Calculated properties

[r2SCAN meta-GGA] asymmetric 61.9° grain boundary (1 -5 5)/(-7 -1 1) (Σ17) in CsCl-type NiAl: largest Voronoi-vertex distance to the nearest nucleus = 2.08 Å
[PBE0-D3(BJ)] gas-phase reaction AsH2(NiPr2) → AsH3 + iPrN=CMe2 (remark: not checked against measurements): single-step enthalpy barrier at 298 K = 236.7 kJ/mol, ΔS‡ (298 K, 1 bar), one step = 0 J/(mol K)
[r2SCAN+rVV10] Hf0.5Zr0.5O2 in the polar orthorhombic Pca2_1 structure with Y replacing 12.5% and Ti replacing 6.25% of the cations, charge-balanced by vacancies on 3.12% of the O sites, stress-free, Hf13Zr13Y4Ti2O62 SQS supercell, one configuration: mean Bader charge on Y atoms = 2.25 e, mean Bader charge on Hf atoms = 2.72 e, mean Bader charge on Zr atoms = 2.68 e, mean Bader charge on Ti atoms = 2.33 e, mean Bader charge on O atoms = -1.35 e
[LAK] SrAu5 (P6/mmm) (remark: not checked against measurements): ballistic conductance per unit area across the (0001) plane = 0.736 ×10¹⁵ S/m², ballistic conductance per unit area across the (10-10) plane = 0.490 ×10¹⁵ S/m², ballistic conductance per unit area across the (11-20) plane = 0.509 ×10¹⁵ S/m², ballistic conductance per unit area across the (10-11) plane = 0.678 ×10¹⁵ S/m², average Sharvin conductance per unit area over all plane orientations = 0.603 ×10¹⁵ S/m²
[r2SCAN meta-GGA] In-Ga-Zn oxide (amorphous, 4:2:3 metal atomic ratio), In atom (with a share of the trapped electrons; neighbours O at 2.09, 2.11, 2.16 and 2.30 Å; nearest metal In at 2.80 Å; 2.07 Å from the defect) at an O vacancy holding one H (charge -1; as H on metal; the missing O was bonded to 2 In and 1 Zn; nearest metals In at 1.7 Å, In at 2.1 Å, Zn at 2.1 Å, In at 3.4 Å and In at 3.5 Å) (remark: not checked against measurements; a learned potential made the glass; metals trap two of the electrons, and in HSE06 such forms are almost never as stable as charge +1; without the cell's charged background, about 0.2 eV higher per unit of positive charge; with the core hole its sign may differ): ΔEB(In 1s, initial state) with respect to the pristine-film In average = 0.12 eV, initial-state ΔBE(In 1s) vs. the same atom without the defect = 0.31 eV
[r2SCAN on r2SCAN+rVV10 geometries] silanol-terminated SiO2 (α-cristobalite, (101) face) with 4.9 single ≡Si–OH sites per nm², C atom (in a molecule with no bond to the surface; bonded to H and 2 N) of intact adsorbed imidazole, adsorbate coverage of 0.61 per nm²: ground-state Bader charge of C = 1.08 e, Bader charge of C with the core hole (hole charge included) = -0.20 e, screening electrons gained by the adsorbate with the core hole (Bader count, which overstates charge transfer) = 0.09
[r2SCAN+rVV10] polar orthorhombic HfO2 with Zr substituting for 75% of the cations, stress-free, Zr24Hf8O64 SQS supercell, one configuration: V per cation = 33.69 Å³, mean polar displacement of the anions from their fluorite sites = 0.288 Å
[PBEsol ΔSCF on r2SCAN+rVV10 geometries] Ru(0001)-(2×2) with 0.25 ML of O in hcp sites, Cl atom (bonded to Ti) of intact adsorbed TiCl4, adsorbate coverage of 0.99 per nm² (remark: not checked against measurements; partly dissociated, with a bond stretched by over 18%; at best metastable, as a reacted form is lower; a bond of the surface opens): BE(Cl 2p3/2) + Φ(adsorbate-free surface) − BE(Cl 2p3/2, Cl bonded to Ti in TiCl4 gas) = -2.87 eV
[r2SCAN+rVV10] polar orthorhombic Hf0.5Zr0.5O2 with Ge substituting for 6.25% of the cations, in-plane lattice fixed to the polar phase's (001) plane at +1% biaxial strain, most stable orientation of this phase, one Hf15Zr15Ge2O64 special quasirandom structure: V per cation = 33.74 Å³, in-plane film stress, averaged over the two in-plane directions (tensile > 0) = 2.1 GPa
[DFT (PBEsol)] layer of nitrogen (7.1 atoms/nm²) sandwiched between two (110) surfaces of C11b-type MoSi2, from bottom to top, no twist between close-packed directions (remark: the same calculation in r2SCAN missed its lab check; an idealized interface): minimum work of separation = 3.02 J/m2
[HSE06 ΔSCF] SiO2/GaN (polar faces), Ga atom (bonded to 4 N at 1.88 to 2.29 Å; 2.0 Å from the defect's centre; 5.8 Å into the GaN from the interface at the N face (000-1) of GaN) at interstitial H (charge +1; 4.7 Å into the GaN from the interface at the Ga face (0001) of GaN) in a stack (remark: atoms' shifts narrowly missed their lab check; one small model of the interface): ΔBE (Ga 2p, same atom, with defect minus without) = 1.12 eV
[transition-state theory on ωB97M-V//r2SCAN+rVV10] clean amorphous HfO2 surface, ligand transfer O* + NbF5 → O-NbF4* + F*, which hands F to a top Hf atom (originally bonded to 5 O), surface area of 1.19 nm² per cell (remark: not checked against measurements; a higher saddle may lie on the way; a ligand has nearly transferred in the adsorbed state; one patch of a glass that a learned potential made): log10 of the first-order rate constant in s⁻¹ for reaction of the adsorbed reactant at 150 °C = 10.9, log10 of the first-order rate constant in s⁻¹ for reaction of the adsorbed reactant at 250 °C = 11.2, log10 of the first-order rate constant in s⁻¹ for reaction of the adsorbed reactant at 350 °C = 11.5